DFT results

## ordered Ge0.2Si0.8C (No. 156), fixed SnSi4C5 cell
HSE12 results
theoretical energy gap: 2.84 eV

## H4Hg2N2BrCl (No. 25), +2.4% biaxial (001) strain at constant perpendicular cell length
HSE06 results
theoretical energy gap: 3.35 eV

## WMo2S4Te2 (P3m1)
r²SCAN+D3(BJ) results
theoretical energy gap: 0.00 eV

## InGeBi (No. 8), fixed InGeSb cell
HISS results
theoretical energy gap: 0.00 eV

## ordered Hf0.5Zr0.5S1.25Se0.75 (No. 6), shear strain of +3% between the [100] and [010] directions
HSE06+D3(BJ) results
theoretical energy gap: 1.14 eV

## ordered Zr1.5Ti0.5HfGe2 (No. 38)
HSE06 results
theoretical energy gap: 0.00 eV

## MgGa2SSe3 (No. 1), +2% [001] uniaxial strain
r²SCANh results
theoretical energy gap: 3.10 eV

## stannite-type Cu2HgSiTe4, at a pressure of 4 GPa
evGW@r²SCAN results
theoretical energy gap: 0.68 eV

## Zr3S3Se2Te (No. 8), under biaxial strain of -4.5% in the (001) plane
HSE06+D3(BJ) results
theoretical energy gap: 0.00 eV

## orthorhombic silicon disulfide, +2% [001] uniaxial strain, lateral dimensions fixed
LC-ωPBE results
theoretical energy gap: 9.23 eV

## A15 V3Au, +1% [001] uniaxial strain
HSE06 results
theoretical energy gap: 0.00 eV
observed: unstrained V3Au (A15, Pm-3n): band gap 0 eV (a metal, no gap)

## HfPt2Se6 (No. 12)
PBEsol+SOC results
theoretical energy gap: 0.38 eV